Calculated properties

Crystal  Symmetry  Case  Method  Remark  Result
Cr2SiO5  I41/amd  (001) surface plane  DFT (r2SCAN)  -  surface energy per unit area 1.7 J m-2
Cs2MgTe2 (cesium magnesium telluride)  Cmc21  -  r²SCAN+rVV10  -  maximum electromechanical coupling coefficient k_t² 2.2 %; piezoelectric charge coefficient d_33 along the direction of its maximum 12.6 pC/N; largest e_33 over all crystal orientations 0.24 C/m²; maximum effective transverse piezoelectric coefficient e31,f 0.29 C/m²; maximum piezoelectric voltage constant g_33 162.2 mV m/N; maximum piezoelectric energy-harvesting FOM (e31,f)²/(ε_0ε_r) 1.2 GPa
Se3S  P3121  temperature: 600, bands: hse06, carriers: holes, doping: 19  strained cells' levels (r²SCAN, without spin-orbit coupling)  -  hole deformation potential 1.9 eV
Mg2InN (magnesium indium nitride)  P-3m1  spin-orbit: if heavy  DFT (r2SCAN)  -  r2SCAN resistivity of a square wire of width 8 nm at 300 K, including any spin-orbit correction 28.8 μΩ cm
Mg3Nb2O8 (magnesium niobium oxide)  C2/m  -  hybrid DFT (HSE06)  -  calculated energy band gap 5.9 eV
MgZnSi2P4  C2  -  r²SCAN+rVV10  -  bulk modulus K 88 GPa
cadmium aluminate (CdAl2O4)  Pnma  -  DFT (r2SCAN)  -  shear modulus μ 113 GPa; Young's modulus (Y) 289 GPa
Cu3HfTa3O11 (copper hafnium tantalum oxide)  C2/c  temperature: 300  Boltzmann equation in the hybrid HSE06  -  HSE06-BTE ⟨κ_l⟩ at 300 K 2.86 W/(m·K); phonon ⟨Γ/ω⟩ at 300 K (HSE06, BTE) 2.32 %; κ_C/(κ_P + κ_C) at 300 K (phonon BTE, HSE06) 20.37 %
CuPtO2 (copper platinum oxide)  Pmna  temperature: 300  Boltzmann equation in the hybrid HSE06  without scattering by spins  orientation-averaged phonon thermal conductivity at 300 K calculated with the HSE06 hybrid functional 66.4 W/(m·K); HSE06-BTE phonon thermal conductivity at 300 K, minimised over all directions 56.35 W/(m·K); max-to-min anisotropy ratio of the phonon thermal conductivity at 300 K from HSE06 BTE calculations 1.27
TaFe2Ru9Ga2Al4  C2/m  -  DFT (r2SCAN)  -  site magnetic moment (max.) 3.01 μ_B; volume magnetization μ_0M 0.00 T; magnitude of the spin polarisation of the Fermi-level density of states 0.00 %; energy by which FM order is favored over the best competing order -43 meV per magnetic atom
Be3WN4 (beryllium tungsten nitride)  P-43m  temperature: 300  Boltzmann equation in PET-MAD, on a structure that the potential relaxed and DFT didn't  -  relative coherence contribution to the lattice thermal conductivity at 300 K (BTE, machine-learned potential) 0.72 %; 4-phonon scattering normalised by total scattering for heat-transporting modes at 300 K (phonon Boltzmann equation, MLFF) 3.7 %; κ-weighted median phonon MFP (MLIP, BTE, 300 K) 154.1 nm; MLIP lattice thermal conductivity in the a direction at 300 K from the phonon BTE 57.94 W/(m·K); κ_ph,b (300 K, MLIP + BTE) 57.94 W/(m·K); κ_L along c at 300 K (MLIP-BTE) 57.94 W/(m·K)
Pb2GeTa4O13  P21  (010) surface plane  DFT (r2SCAN)  may be polar  surface energy per unit area 1.1 J m-2